{"compound": "Ta₃VO₁₀", "space_group": "#6", "system": "ε_biax = -0.75% in the (100) plane", "method": "PBEsol", "remark": "without LO-TO splitting", "highest zone-center phonon [cm-1]": 1006}
{"compound": "AlN", "space_group": "Fm-3m", "system": "-4.5% biaxial strain in the (110) plane", "method": "r²SCAN", "lowest optical phonon at the zone centre (negative if imaginary) [cm⁻¹]": 496.6}
{"compound": "NbWS₂Se₂", "space_group": "#156", "system": "ε_biax = -2.4% in the (0001) plane", "method": "GFN1-xTB (tight binding)", "density of states within about 0.2 eV of the Fermi level [states/eV per atom]": 0.758, "energy relative to the unstrained cell [meV/atom]": 10.58, "mean in-plane stress, positive in tension [GPa]": -4.318}
{"compound": "tetragonal cesium superoxide", "system": "under 6 GPa", "method": "r²SCAN", "density of states within about 0.2 eV of the Fermi level [states/eV per atom]": 2.045, "mean Fermi velocity [10⁵ m/s]": 1.137}